## bare W(110), surface W atom (bonded to 2 H and 10 W, and to 2 C of the adsorbate; 0.2 Å above the adsorbate-free surface's top heavy atom) beside intact adsorbed (2,4-dimethylpentadienyl)(ethylcyclopentadienyl)ruthenium, coverage 0.88 per nm²
r²SCAN+rVV10 results
remark: partly dissociated, with a bond stretched by over 18%
shortest W–H bond length: 2.02 Å
largest bond length d(W–H): 2.11 Å
shortest W–W bond length: 2.74 Å
longest W–W bond length: 3.23 Å
shortest W–C_ads bond distance: 2.43 Å
length of the longest tungsten–carbon bond to the adsorbed species: 2.51 Å